Calculated properties

SiBrCH₃ adsorbate on a Sc/Si-terminated ScSi(010) slab (bulk axes c < a < b) | optB88-vdW//rev-vdW-DF2 (remark: the same calculation in rev-vdW-DF2 missed its lab check; some starts fell apart, so it may be short-lived) | formation energy (against CH4(g), SiH4(g), HBr(g) and H2(g)): -0.26 eV
clean (0001) surface of ruthenium, C atom (in C2H6N; bonded to 3 H and N; one of 2 alike) of the adsorbed product of the step Ti(NMe2)4 → Ti(NMe2)3* + NMe2*, coverage 0.99 per nm² | r²SCAN ΔSCF on r²SCAN+rVV10 geometries (remark: not checked against measurements; the product may have lower forms) | core-level C 1s binding-energy shift (relative to C bonded to 3 H and N in gaseous Ti(NMe2)4, a mean over 8 such atoms, after adding the adsorbate-free surface's work function): -0.53 eV | initial-state part of the C 1s shift (relative to C bonded to 3 H and N in gaseous Ti(NMe2)4, a mean over 8 such atoms, after adding the adsorbate-free surface's work function): 1.90 eV | final-state (screening) part of the C 1s shift (relative to C bonded to 3 H and N in gaseous Ti(NMe2)4, a mean over 8 such atoms, after adding the adsorbate-free surface's work function): -2.43 eV
Ni(iPr-amd)2 adsorbed on Al/Ni-terminated NiAl(110) precovered with 3.0 C2H5 per nm², 1.64 nm² cell, iPr-amd: N,N'-diisopropylacetamidinate | RPBE//rev-vdW-DF2 (remark: the same calculation in rev-vdW-DF2 missed its lab check on clean surfaces) | adsorption energy (negative if bound): 2.93 eV | change in adsorption energy from the clean surface (positive if weaker): 1.93 eV
one CO molecule on free-standing monolayer h-BN with a pyrene-shaped 16-atom pore (four fused rings) whose 10 edge atoms are each terminated by one H, the relaxed defect's two sides differ, and one is called the upper | RPBE-D3(0) on r²SCAN+rVV10 geometries (remark: r2SCAN+rVV10 missed its lab check on the few such cases measured; partly strain, at r2SCAN+rVV10's lattice constant; this method shows no barrier at that structure) | barrier to pass through the sheet from its physisorption well on the upper side: -0.007 eV